Calculations on the Cu_Rh-O_i pair in Rh (space group Fm-3m) (supercell of 108 sites, d_pair = 1.84 Å, no host neighbors in common, CN(O–Rh) = 3) with r²SCAN yield a shortest O-Rh interatomic distance of 1.92 Å.